DFT results

## orthorhombic CrCoNi14 (Amm2)
r2SCAN results
average Bader volume per Cr atom: 9.6 Å^3
average Bader volume per Co atom: 10.7 Å^3
average Bader volume per Ni atom: 10.8 Å^3

## orthorhombic C10H8N2O5 (Ima2)
r2SCAN+rVV10 results
formation energy per atom: -0.37 eV per atom

## monoclinic Hg3(SeO4)(TeO3)2 (P21)
r2SCAN+rVV10 results
mean atomic volume: 15.0 Å^3/atom

## orthorhombic BaYFeO4 (Pnma)
HSE06 results
computed lowest direct bandgap: 3.63 eV

## monoclinic Y2In2Al (C2/m)
r2SCAN results
remark: metallic, and in good metals electrons carry most of the heat
bulk modulus divided by modulus of rigidity: 1.76
P-wave velocity V_P: 4.55 km/s
transverse sound velocity: 2.59 km/s
mean sound speed: 2.88 km/s
T_Debye: 292 K
minimum lattice contribution to the thermal conductivity: 0.63 W/(m K)

## monoclinic AgCu2CoF8 (C2)
r2SCAN+U+rVV10 results
Ag atomic magnetic moment μ(Ag): 0.55 μ_B
Co atomic magnetic moment μ(Co): -2.61 μ_B

## Y2BrCl2 (C2/m)
r2SCAN+rVV10 results
energy spacing of the two uppermost valence bands: 0.21 eV

## triclinic C16H26Co2O4P2 (P-1)
HSE06 results
computed lowest direct bandgap: 4.19 eV
computed band gap with SOC: 4.19 eV